Formula	Case	Theory	Remark	Highest phonon wavenumber at q = 0 (without LO–TO splitting) [cm^-1]
cubic HfV$_{2}$	in the TaV$_{2}$ lattice	DFT-HSE06	without LO-TO splitting	208